First-principles data

Q: What does PBEsol ΔSCF on r2SCAN+rVV10 geometries give for an O atom (bonded to S) of intact adsorbed SO2 on 0.25 ML O(hcp)/Ru(0001)-(2×2) (adsorbed at an areal density of 0.99/nm²)?
A: The O 1s core-level binding energy relative to E_F (calibrated against one experimental peak) is 530.21 eV.

Task: estimate the optB88-vdW//rev-vdW-DF2 result for the reaction Co(iPr-amd)2* → Co(iPr-amd)* + iPr-amd* on Co/Si-terminated CoSi2(110) (iPr-amd: N,N'-diisopropylacetamidinate) (remark: the same calculation in rev-vdW-DF2 missed its lab check; the surface itself rearranges; DFT didn't follow the whole path; further bonds break past the saddle).
Answer: intrinsic activation energy of the surface step, from the adsorbed reactant 0.47 eV and apparent activation energy relative to the gas-phase reactant -2.41 eV

Task: estimate the r2SCAN+rVV10 with HSE06 band edges result for a Rh_Cd center in Mg3CdTe4 (P-43m) (alloy with an ordered atomic arrangement) (remark: spin-orbit coupling matters here, and is left out; less sure for a partly filled d or f shell; the host's gap may be too narrow).
Answer: donor level (0/+1) above E_v 0.54 eV, donor level (0/+1) below E_c 2.21 eV, acceptor level (-1/0) above E_v 1.92 eV and acceptor level (-1/0) below E_c 0.83 eV

Task: estimate the HSE06 result for Ca_Ga-Fe_Ga in monoclinic gallium sesquioxide (charge +1, spin 3/2, on the Ga site with 6 O at a mean 2.00 Å and the Ga site with 6 O at a mean 2.00 Å, about C1 symmetry, nucleus: Ga with 6 O at 1.91 to 2.11 Å, 3.06 Å from the atom with the most spin) (remark: the ground state is unsure; the isotropic part lacks core polarization).
Answer: gallium-69 contact hyperfine constant 6.51 MHz and axial hyperfine coupling constant b of ⁶⁹Ga (with A∥ = a + 2b) 0.92 MHz

Q: What does HSE06 + one-dimensional multiphonon theory give for a Be_Al center in aluminium nitride (spin-polarized, total moment 1 μB at charge state 0 and 0 μB at charge state -1) (remark: from an extrapolated curve; near or past the s-wave limit, so it only shows fast capture; such values missed their lab check badly, and real capture can be far faster)?
A: The direct multiphonon-emission cross section for valence-band hole capture at 300 K, q = -1 is 2.4e-12 cm², the direct multiphonon-emission cross section for valence-band hole capture at 150 K, q = -1 is 5.1e-12 cm², the direct multiphonon-emission cross section for valence-band hole capture at 450 K, q = -1 is 1.5e-12 cm², the direct multiphonon hole capture coefficient at 300 K for the defect in charge state -1 is 2.3e-05 cm³/s and the E_a of the hole-capture cross-section σ_p(T) around 300 K (initial charge state q = -1) is -0.03 eV.

Task: estimate the PBEsol on r2SCAN+rVV10 geometries result for a freestanding (001)-oriented Hf0.5Zr0.5O2 thin film 6 cation layers thick, cut from the ferroelectric orthorhombic Pca2_1 phase (polar along c, Hf and Zr alternating plane by plane, 1×2 supercell, 2 OH⁻ added to the positive end and 2 H⁺ added to the negative end of the polarization, 2 Dy replacing Hf and 1 missing O per 53 Å² cell, dopants placed in the outermost cation layer at the negative end) (remark: not checked against measurements; includes a lasting rearrangement of the host).
Answer: solution energy per Dy, taking up bixbyite Dy2O3 and giving off monoclinic HfO2 -0.390 eV per Dy

Q: What does ωB97M-V//ωB97X-D3(BJ) give for the entrance-channel complex of the gas-phase RhCl(PF3) + H2S → RhH(SH)Cl(PF3) oxidative addition (triplet electronic state) (remark: not checked against measurements)?
A: The ΔH(298 K) relative to separated reactants is -66.3 kJ/mol.

Task: estimate the r²SCAN result for an unsupported 0.39-nm-thick nanosheet with (101) faces, made of ditantalum silicide (I4/mcm) (6-atomic-layer slab, Ta-terminated on both sides, unrelaxed spacing of 0.34 Å to the subsurface Si layer).
Answer: relaxed interlayer distance between layers 1 and 2 from the top (negative because their order is reversed) -0.092 Å, relaxed interlayer spacing d_2,3 (layers numbered from the top) 0.766 Å and relaxed interlayer spacing d_3,4 (layers numbered from the top) 0.865 Å

Q: What does rev-vdW-DF2 give for an ordered monolayer of the thiol C6H5F9S (R-SH → RS* + H*, R = 1H,1H,2H,2H-perfluorohexyl, H* on a surface anion) on bare anatase TiO2(101) slab (3.45 molecules/nm², 2 per cell) (remark: this kind of calculation missed its lab check; such tilts were far too large; protons moved, so the layer isn't quite the equation's product)?
A: The average tail tilt angle from the surface normal is 35 degrees.

Task: estimate the ωB97X-D3(BJ) result for the gas-phase ligand exchange SiHCl2CH3 + Al(CH3)3 → SiHCl(CH3)2 + Al(CH3)2Cl.
Answer: length of the new silicon–carbon bond in the first reaction product 1.86 Å, MBO(Si–C) for the new bond in the first product 1.13, Hirshfeld charge of Si in the first product 0.37 e, length of the newly formed Al–Cl bond in the second product 2.11 Å, Al-Cl Mayer BO (bond formed, product 2) 1.14 and net charge on Al in the second product from Hirshfeld population analysis 0.58 e

Q: What does r2SCAN+rVV10 give for the etch step (*Ge)GeCl3 + HF(g) → *GeH + GeCl3F(g) (HF breaking the last Ge-Ge back bond) on Ge(111):H (1 H per top Ge) (cell area 1.25 nm²) (remark: its k-points omit Γ, so the gap may be too wide)?
A: The highest occupied level of the slab relative to the vacuum level before reaction is -5.34 eV, the lowest unoccupied level of the slab relative to the vacuum level before reaction is -3.85 eV and the highest occupied energy level of the slab relative to vacuum after the reaction step and removal of any gaseous product is -4.69 eV.

Q: What does HSE06//r2SCAN+rVV10 give for the reaction HBr(g) → HBr(surface, split or whole) on initially bare α-Al2O3(1-102) slab carrying 8.2 adsorbed HBr per nm² (1.22 nm² supercell) (remark: not checked against measurements; a rebuilt layer, which a real surface needn't reach)?
A: The coverage-averaged reaction energy, 0 → this coverage is -1.17 eV and the ΔE_r averaged over the coverage interval starting at 6.6 nm⁻² and ending at this coverage is -0.29 eV.